- Cu-Al compound CuAl (Pmmm, No. 47), lattice parameters set to PtAl values: rVV10+SOC (remark: doubtful) average Fermi velocity 8.980 10⁵ m/s
- TiHf2Ga (P4/mmm): vdW-DF-cx (remark: doubtful) average Fermi velocity 2.641 10⁵ m/s
- europium gold germanide EuAuGe (P-6m2, No. 187): optB86b-vdW+U average Fermi velocity 5.823 10⁵ m/s, degree of spin polarisation around E_F 10.39 %, max. atomic spin moment m_s 6.717 μ_B
- CaMgYZn (P4mm): SOGGA average Fermi velocity 2.937 10⁵ m/s
- Au-Ag compound AuAg (Pmmn, No. 59): r2SCAN+D3(BJ) (remark: doubtful) average Fermi velocity 11.04 10⁵ m/s
- Zr-Zn-Pb compound ZrZnPb2 (P4/mmm, No. 123), P = 1.5 GPa: DFT (r2SCAN) (remark: doubtful) average Fermi velocity 6.326 10⁵ m/s
- L12 NiAu3 (Pm-3m, No. 221): DFT (PBEsol) (remark: doubtful) average Fermi velocity 4.694 10⁵ m/s
- indium germanide In3Ge (I4/mmm, No. 139): DFT (PBEsol) average Fermi velocity 10.83 10⁵ m/s, c11 38.27 GPa, c12 60.84 GPa, c13 55.39 GPa, c33 49.92 GPa, c44 11.46 GPa
- W-Ru-Ni compound W2RuNi (Pmm2, No. 25), ε = +2% along [001], all other strain components zero: hybrid DFT (HSE06) average Fermi velocity 4.234 10⁵ m/s, E(ε) − E(0) 8.318 meV/atom, uniaxial normal stress (compression negative) 9.356 GPa
- Pt-In-Ga compound Pt2InGa (P4/mmm, No. 123): DFT (PBEsol) (remark: doubtful) average Fermi velocity 6.977 10⁵ m/s
- YAu2Al (Fm-3m): r2SCAN+rVV10 (remark: doubtful) average Fermi velocity 8.288 10⁵ m/s
- yttrium rhodium carbide YRhC2 (Amm2, No. 38), ε = +2% along [010], all other strain components zero: OFR2 (remark: doubtful) average Fermi velocity 3.476 10⁵ m/s
- Ag-Pd-Sn compound AgPd2Sn (P4mm, No. 99): r2SCAN-L (remark: doubtful) average Fermi velocity 5.766 10⁵ m/s
- CaLaNi (I4mm): rSCAN (remark: doubtful) average Fermi velocity 2.902 10⁵ m/s
- Ru-Cu compound RuCu3 (P-6m2, No. 187): mBEEF (remark: doubtful) average Fermi velocity 4.740 10⁵ m/s
- GaAl3 (Cmmm): PBEsol+D3(BJ) (remark: doubtful) average Fermi velocity 11.85 10⁵ m/s